Computed values

step in which adsorbed CH₃C(CH₂)O and adsorbed O react to give adsorbed CH₃C(CH)O and adsorbed OH on W(110); optB88-vdW//rev-vdW-DF2 (remark: the same calculation in rev-vdW-DF2 missed its lab check); activation barrier with respect to the separately adsorbed reactants 1.35 eV